crystal; symmetry; case; method; remark; initial-state ΔEB(O 1s), defective minus perfect crystal, for a single atom 2.4 Å from the defect centre (lower signed value of 2 site types there) [eV]; initial-state O 1s core-level shift (CLS, binding-energy scale) from pristine bulk for one atom in the shell 2.4 Å from the defect center, higher in value of the shell's 2 site classes [eV]; initial-state O 1s core-level binding energy shift relative to the pristine crystal for an atom 2.5 Å from the defect center [eV]; initial-state O 1s core-level binding energy shift relative to the pristine crystal for an atom 2.7 Å from the defect center [eV]; initial-state O 1s core-level binding energy shift relative to the pristine crystal for an atom 2.8 Å from the defect center [eV]; initial-state O 1s core-level binding energy shift relative to the pristine crystal for an atom 3.1 Å from the defect center [eV]
monoclinic HfO2; P21/c; C on O's site next to Sn on Hf's site, charge -2, on the O site with 4 Hf at 2.14 to 2.25 Å; r2SCAN meta-GGA; such values missed their lab check; -0.60; -0.39; -1.06; -0.32; -0.43; -0.25